First-principles data

F-covered monoclinic HfO2(-111), 18.3 F atoms/nm², reaction Hf* + 4 F* + 3 Sn(acac)2(g) → Hf vacancy + HfF(acac)3(g) + 3 SnF(acac)(g) at a top Hf atom (originally bonded to already come out onto the surface, 6.3 Å from its site, and has 6 F), after surface restructuring, in a cell of 1.31 nm²; RPBE//r2SCAN+rVV10 (remark: r2SCAN+rVV10 missed its lab check on which materials etch; the surface has many rebuilt forms, and lower ones may exist; the surface is metastable, as it has a lower form); overall reaction energy per atom removed: 0.32 eV
amorphous AlF3, reaction Al* + 3 F* + CH4(g) → Al vacancy + AlF2(CH3)(g) + HF(g) at a top Al atom (originally bonded to 5 F), 1.39 nm² cell; HSE06-D3(BJ)//r2SCAN+rVV10 (remark: r2SCAN+rVV10 missed its lab check on which materials etch; one site of one small amorphous model); overall reaction energy per atom removed: 5.56 eV
β-Ga2O3 (010), clean surface, reaction Ga* + 3 HCl(g) + pyridine(g) → Ga vacancy holding 3 H + GaCl3(py)(g) (py = pyridine) at a top Ga atom (originally bonded to 3 O), 1.37 nm^2 surface supercell; ωB97M-V//r2SCAN+rVV10 (remark: not checked against measurements; the surface is metastable, as it has a lower form); overall reaction energy per atom removed: -5.43 eV
GaF3(01-12) at its fivefold site, reaction Ga* + 3 F* + Hhfac(g) → Ga vacancy + GaF2(hfac)(g) + HF(g) at a top Ga atom (originally bonded to 5 F), 2.01 nm^2 surface supercell; RPBE//r2SCAN+rVV10 (remark: r2SCAN+rVV10 missed its lab check on which materials etch); overall reaction energy per atom removed: 1.78 eV
β-PbF2 (111) facet, reaction Pb* + 2 F* + CH3OH(g) → Pb vacancy + PbF(OCH3)(g) + HF(g) at a top Pb atom (originally bonded to 7 F), 1.35 nm^2 surface supercell; RPBE//r2SCAN+rVV10 (remark: r2SCAN+rVV10 missed its lab check on which materials etch; the vacancy's form may be peculiar to r2SCAN+rVV10); overall reaction energy per atom removed: 3.42 eV
HfF4(100) slab, reaction Hf* + 4 F* + 2 C2H6(g) → Hf vacancy + HfF2(C2H5)2(g) + 2 HF(g) at a top Hf atom (originally bonded to 6 F), 1.52 nm^2 surface supercell; RPBE//r2SCAN+rVV10 (remark: r2SCAN+rVV10 missed its lab check on which materials etch); overall reaction energy per atom removed: 5.63 eV
β-ZrF4 (-111) facet, reaction Zr* + 4 F* + 2 Hhfac(g) → Zr vacancy + ZrF2(hfac)2(g) + 2 HF(g) at a top Zr atom (originally bonded to 6 F), 1.80 nm^2 surface supercell; r2SCAN+rVV10 (remark: this method missed its lab check on which materials etch); overall reaction energy per atom removed: 2.33 eV
Cl-terminated m-HfO2(-111) (9.2 Cl nm⁻²), reaction Hf* + 4 Cl* + THF(g) → Hf vacancy + HfCl4(THF)(g) at a top Hf atom (originally bonded to 4 O and 3 Cl), 1.31 nm^2 surface supercell; r2SCAN+rVV10 (remark: not checked against measurements; includes the strain of a crowded layer; may include a rearrangement of the surface); overall reaction energy per atom removed: 0.52 eV
MgF2 in its bulk form [P42/mnm], etch reaction MgF2(s) + 2 CH4(g) → Mg(CH3)2(g) + 2 HF(g); r2SCAN+rVV10; overall reaction energy per atom removed: 8.64 eV
YF3(010) slab, reaction Y* + 3 F* + 2 Al(CH3)3(g) → Y vacancy + YF(CH3)2(g) + 2 AlF(CH3)2(g) at a top Y atom (originally bonded to 8 F), 1.66 nm^2 surface supercell; rev-vdW-DF2//r2SCAN+rVV10 (remark: r2SCAN+rVV10 missed its lab check on which materials etch); overall reaction energy per atom removed: 6.77 eV
pristine bixbyite In2O3(111) surface, reaction In* + 3 HCOOH(g) → In vacancy holding 3 H + In(HCOO)3(g) at a top In atom (originally bonded to 5 O), 1.78 nm^2 surface supercell; rev-vdW-DF2//r2SCAN+rVV10 (remark: r2SCAN+rVV10 missed its lab check on which materials etch; the last uptake includes an O atom's return to its site); overall reaction energy per atom removed: -0.78 eV
CuCl2(001) slab, reaction Cu* + 2 Cl* + CO(g) → Cu vacancy + CuCl2(CO)(g) at a top Cu atom (originally bonded to 4 Cl), 1.67 nm^2 surface supercell; rev-vdW-DF2//r2SCAN+rVV10 (remark: not checked against measurements; a lower magnetic state may exist; its electronic state is in doubt); overall reaction energy per atom removed: 2.16 eV
solid Mo [Im-3m], etch reaction Mo(s) + 3 HCOOH(g) → Mo(HCOO)3(g) + 1.5 H2(g); r2SCAN+rVV10; overall reaction energy per atom removed: 0.42 eV
fluorinated rutile SnO2(110) (9.3 F/nm²), reaction Sn* + 4 F* + 3 H2(g) → Sn vacancy + SnH3F(g) + 3 HF(g) at a top Sn atom (originally bonded to 5 O and 1 F), 1.29 nm^2 surface supercell; r2SCAN+rVV10 (remark: this method missed its lab check on which materials etch; sensitive to the slab's thickness); overall reaction energy per atom removed: 7.05 eV
LaF3(0001) slab, reaction La* + 3 F* + 2 HNMe2(g) → La vacancy + LaF(NMe2)2(g) + 2 HF(g) at a top La atom (originally bonded to 9 F), 1.33 nm^2 surface supercell; rev-vdW-DF2//r2SCAN+rVV10 (remark: r2SCAN+rVV10 missed its lab check on which materials etch); overall reaction energy per atom removed: 8.27 eV
bulk Cu [Fm-3m], etch reaction Cu(s) + HCl(g) + PEt3(g) → CuCl(PEt3)(g) + 0.5 H2(g); RPBE//r2SCAN+rVV10 (remark: only r2SCAN+rVV10 has a lab check's verdict); overall reaction energy per atom removed: -0.59 eV